DFT results

Calculations on the reaction Mn* + 2 Cl* + 2 iPrOH(g) → Mn vacancy + Mn(OiPr)2(g) + 2 HCl(g) at a top Mn atom (originally bonded to 5 Cl) on MnCl2(10-14) (1.58 nm² cell) with ωB97M-V//r2SCAN+rVV10 (remark: r2SCAN+rVV10 missed its lab check on which materials etch) yield an overall reaction energy per atom removed of 4.94 eV.